Computed values

Mg3Cu2Be (Fd-3m) / DFT (r2SCAN) / volumetric mass density: 3.84 g cm⁻³ / signed distance to the hull of all other phases (positive above): 25 meV atom⁻¹ / cohesive energy (E$_{coh}$): 2.87 eV per atom / DOS at the Fermi level: 0.26 per eV per atom